Calculated properties

Ge dangling bond (backed by two O and one Ge) with P in place of the Ge near the interface of GeO2 on Ge(001) (model 2), at a depth of 1.2 Å in amorphous GeO2 from interface 1 by HSE06 (remark: one site in one model; a metastable level; the defect moves or rebonds away from this site; its depth differs with its charge; this method missed its lab check) → ε(+2/+1) − E_VBM, Ge 0.34 eV